Computed values

Q: What does r²SCAN give for BaB$_{2}$Se$_{4}$ [I4/m]?
A: The total magnetic moment per atom is 0.00 μB/atom.

Task: estimate the r²SCAN result for hafnium tin oxide (Hf$_{2}$SnO$_{6}$) [P2$_{1}$/c].
Answer: total magnetic moment per atom 0.00 μB/atom

Task: estimate the an optimally tuned hybrid (PBE-based) result for sodium magnesium antimonide (NaMgSb) [P4/nmm].
Answer: tuned short-range Hartree–Fock exchange fraction 32.2 % and spread Ω of the Wannier function used in the optimal tuning 3.71 Å²

Q: What does r²SCAN give for lithium silver fluoride (Li$_{2}$AgF$_{6}$) [P2$_{1}$/c]?
A: The V/N is 11.0 Å3/atom.

Q: What does r²SCAN give for NbO$_{2}$F [P3m1]?
A: The total magnetic moment per atom is 0.00 μB/atom.

Task: estimate the HSE result for potassium titanium sulfide (K$_{6}$Ti$_{2}$S$_{9}$) [P2].
Answer: computed band-gap energy 2.02 eV

Q: What does r²SCAN give for CuMnO$_{5}$S [C2/m]?
A: The total magnetic moment per atom is 0.50 μB/atom.

Q: What does r²SCAN give for Na$_{3}$CoB$_{2}$O$_{6}$ [P$\bar{1}$]?
A: The V/N is 10.3 Å3/atom.